formula  space group  functional  result
Ti$_{2}$SiO$_{6}$  No. 3  r²SCAN  heat of formation -3.17 eV/atom
YBiIrO5  P-1  HSE06+D3  V/N 12.7 Å³ per atom